DFT results

crystal; symmetry; system; method; remark; result; measured
ordered ZnS0.75Se0.25; P3m1; (11-20) surface, 9.5 Å thick layer; PET-OMAD-S (machine-learned potential); -; surface formation energy 0.41 J/m^2; -
Ti3CN2; Immm; -; PET-OMAD-S (machine-learned potential); without LO-TO splitting; highest-frequency Γ mode without LO–TO splitting 687 1/cm; -
C; -; point defect B_C in a sheet, 3.12% B doping; DFT (PBE); -; "vertical distance between the top and bottom atoms 0.000 Å; ⟨dNN⟩ (dopant site, 3-fold coordination) 1.495 Å; relative variation of the area per atom 1.054 %"; -
Re3MoO12; P4/mmm; neutral point defect Mo_Re (site 2 of 2), 32 atoms per supercell; DFT (r2SCAN); -; "avg. 1NN radial relaxation around the defect (+ outward, − inward) 0.017 Å; largest displacement of a host atom 0.017 Å"; -
ordered In0.5Al0.5P0.5Sb0.5; R3m; (11-20) surface, 4.3 Å thick layer; DFT (PBE); -; IP 5.32 eV; -
NiAs-type SnCu; P6_3/mmc; neutral point defect O_i, 32-atom supercell, Cu-rich conditions; DFT (r2SCAN); doubtful: it includes the strain energy of another functional's geometry; E_f -0.36 eV; -
TaWSi4; Cmmm; (010) surface, 11.9 Å thick layer; PW91; doubtful: it includes the strain energy of another functional's geometry; surface formation energy 2.14 J/m^2; -
Ti2CN; Pmmn; -; DFT (r2SCAN); -; DOS within ~0.4 eV of EF 0.282 states/eV per atom; -
TaWSe4; C2/m; 2D sheet, thickness of 2 layers; PBE+D3(BJ); -; cleavage energy Ecl 0.62 J/m^2; -
NbAl; Cmmm; (010) surface, 6.4 Å thick layer; r²SCAN+rVV10; -; DOS within ~0.2 eV of EF 0.635 states/eV per atom; -
Ta6C5Si; C2/m; (100) surface, 9.7 Å film; DFT (PBE); -; DOS within ~0.2 eV of EF 0.374 states/eV per atom; -
ordered In0.4Ga0.2Al0.4As; R3m; (11-20) surface, 4.1 Å thick layer; DFT (PBEsol); -; surface formation energy 0.53 J/m^2; -
rock-salt HfN; Fm-3m; (001) surface, 9.1 Å film; DFT (PBE); -; work function 2.29 eV; HfN (Fm-3m): work function = 3.7 eV
ZrTa2C3; P-3m1; neutral point defect Ta_Zr, relative to the pure elements, supercell of 24 atoms; PET-OMat-S (machine-learned potential); -; E_f 0.81 eV; -
Ta2NbN3; Amm2; point defect C_N (next to 4 Nb and 2 Ta), 1 out of 15; DFT (PBEsol); -; substitutional energy 1.94 eV; -
SnSSe; P3m1; 2D sheet, thickness of 4 layers; PBE+D3(BJ); doubtful; EA 5.55 eV; -